Crystal	Case	Theory	Remark	Formation energy [eV/atom]
FeOCl	atomically thin sheet	DFT-PBE	not the ground state	-1.07